clean Si(001) 2×1, reaction Si3H8(g) → Si2H5* + SiH3* (dissociative adsorption; the two halves go to facing atoms of two dimer rows) at whichever two nearby dimer atoms give the lowest path (bare Si and bare Si), lateral cell area of 2.36 nm² | r2SCAN+rVV10 (remark: its electronic state is in doubt) | Si-Si distance at the transition state (a bond that the reaction forms, shorter of two) 2.63 Å | Si-Si distance at the transition state (a bond that the reaction forms, longer of two) 2.70 Å | Si-Si distance at the transition state (a bond that the reaction breaks) 2.59 Å | lower bound on the transition state's imaginary frequency 391 cm-1
intralayer interstitial Al in free-standing monolayer WSe2 (2H phase) | rev-vdW-DF2 | most stable charge with Fermi level in mid gap 0.00 e